DFT (PBEsol) predicts that RhIn (space group C2/m) has a R(589 nm) of 52.68 %, a real refractive index (589 nm) of 2.434, an imaginary refractive index (589 nm) of 2.963, a real refractive index (193 nm) of 1.710 and an imaginary refractive index (193 nm) of 2.171.
DFT (r2SCAN) predicts that CrB-type niobium monoboride (space group Cmcm) has a R(589 nm) of 53.28 %, a real refractive index (589 nm) of 3.187, an imaginary refractive index (589 nm) of 3.123, a real refractive index (193 nm) of 1.829 and an imaginary refractive index (193 nm) of 2.292.